Simulation summary

low-density a-InGaZnO4 model with ρ = 5.24 g·cm⁻³, O atom (bonded to 1 In, 1 Ga and 1 Zn at 1.82 to 2.05 Å), sample 7, generated by quenching, no defect introduced
functional: r2SCAN
remark: such values missed their lab check; a learned potential made the glass
quadrupole coupling C_Q of ¹⁷O: 4.84 MHz
field-gradient asymmetry η: 0.72